DFT results

monoclinic gold hafnium selenide Au2HfSe3 (#12) by HSE → computed Eg (direct) 1.321 eV
tetragonal NiGeSe2 (#129) by DFT-LDA → D(E) averaged from about 0.2 eV below to about 0.2 eV above EF 0.429 states/eV per atom
cubic cesium indium chromium bromide Cs2InCrBr6 (#225) by GGA-PBEsol (remark: not the ground state) → lowest zone-center optical phonon frequency (negative if imaginary) 16.91 cm-1
Mg2HfAl (P4/mmm), on the lattice of Mg2HfIn by HSEsol → D(E) averaged from about 0.2 eV below to about 0.2 eV above EF 0.328 states/eV per atom, mean Fermi speed 6.581 10⁵ m/s
orthorhombic SrCuO2, at 20 GPa by GGA-PBEsol → D(E) averaged from about 0.2 eV below to about 0.2 eV above EF 0.162 states/eV per atom
rhombohedral C3H12AlN (#160), +2.4% biaxial strain in the (11-20) plane by DFT-LDA → computed Eg (direct) 5.072 eV
Ti10Mn8FeCo (I4/mmm) by MACE-MPA-0 (machine-learned potential) → V/N 13 A^3/atom
Ag4PbBi (F-43m) by WC → heat of formation 0.0 eV/atom
Ba2RuZnO6 (Fm-3m) by PBEsol+DMFT (remark: not the ground state) → highest long-lived on-site d-electron moment in the paramagnetic (PM) phase 1.357 Bohr magnetons, maximum instantaneous local moment of a d shell 2.066 Bohr magnetons, effective mass enhancement 2.040
monoclinic chromium bismuth sulfide CrBiS2 (#12) by DFT-LDA → D(E) averaged from about 0.4 eV below to about 0.4 eV above EF 0.257 states/eV per atom, maximum atom-resolved spin moment 3.143 Bohr magnetons
RhSn2 (Cmce) by DFT-LDA (remark: doubtful: the average over energy may be far from the value at the Fermi level itself, and can even change the other way) → D(E) averaged from about 0.4 eV below to about 0.4 eV above EF 0.387 states/eV per atom
orthorhombic ordered RbCuS0.5Te0.5 (#38) by HSE → computed Eg (direct) 2.587 eV